{"formula": "a free-standing (001) film of 6 cation layers cut from monoclinic (P21/c) Hf0.5Zr0.5O2", "case": "Hf and Zr in alternate planes, 2×1 cell, bare, doped with 1 Sr for Hf and 1 O vacancy per 53 Å² cell, dopants in the outermost cation layer at the face with the lower vacuum level before doping", "xc": "PBEsol on r2SCAN+rVV10 geometries", "remark": "not checked against measurements; includes a lasting rearrangement of the host", "solution energy with chemical potentials set by B1 SrO and m-HfO₂ [eV per Sr]": -1.363, "doping-induced change in the work function difference between faces (initially higher vacuum-level face minus initially lower) [eV]": 1.26}